First-principles data

Crystal & Symmetry & Theory & Remark & Result \\
\hline
SrInAlGe2 & P3m1, no. 156 & DFT (r2SCAN) & - & ε2^inter(3 eV) 28; ε2^inter(5 eV) 10 \\
Na2HoMoO4(PO4) & Ibca, no. 73 & DFT (r2SCAN) & - & volume 14.2 Å³ per atom \\
NiIrSe4 & C2/m, no. 12 & r2SCAN+rVV10 & metallic, and in good metals electrons carry most of the heat & ratio of bulk to shear moduli (K/G) 2.08; vl 3.64 km/s; vt 1.97 km/s; mean sound velocity vm 2.20 km/s; θ_Debye 245 K; κph,min 0.59 W/(m K) \\
Er3Ga5O12 garnet & - & hybrid DFT (HSE06) & 4f levels left out & calculated smallest direct gap 5.32 eV \\
CaMgAgGa2 & I-4m2, no. 119 & DFT (r2SCAN) & - & real part of the relative permittivity at 633 nm -3.9; optical dielectric constant (imaginary part, 633 nm) 14 \\
Ni9Ga2Sb & P4/mmm & DFT (r2SCAN) & - & bare plasma frequency ωpl 1.72 eV; root-mean-square Fermi velocity 1.72 ×10⁵ m/s; ρ·λ 32.3 ×10⁻¹⁶ Ω m²; min. plasma freq. 0.84 eV; maximum plasma frequency 2.03 eV; resistivity × MFP along the best axis 23.3 ×10⁻¹⁶ Ω m² \\
Y2NiAg & Amm2, no. 38 & DFT (r2SCAN) & - & C_abs/V of a small sphere in water (400–700 nm) 23 μm²/μm³; C_abs/V of a small sphere in water (700–1350 nm) 6.3 μm²/μm³ \\
CdMnTeO6 & P-31c, no. 163 & r2SCAN+U & - & μ0M 0.33 T \\